[B2GP-PLYP-D3(BJ)//ωB97X-D3(BJ)] the gas-phase ion-pair formation e⁻ + CoBr(CO) → Co(CO)⁺ + Br⁻ + e⁻ (remark: not checked against measurements): thermochemical threshold Eth(0 K) = 7.77 eV
[B2GP-PLYP-D3(BJ)//ωB97X-D3(BJ)] gas-phase ion-pair formation e⁻ + YCl2(OiPr) → YCl2⁻ + OiPr⁺ (rearranged) + e⁻ (remark: not checked against measurements): thermochemical threshold Eth(0 K) = 9.21 eV